DFT results

Task: estimate the r²SCAN result for Cd2Be2S3Se in Amm2 (at 5 GPa).
Answer: softest optical mode frequency at q = 0 (negative if unstable) 44.14 cm-1, mean clamped-ion dielectric constant 5.633 and n_∞ (orientational average) 2.373

Task: estimate the rMS-RPBEl result for TiTa2B4 in No. 71.
Answer: ΔH_f -0.9 eV atom⁻¹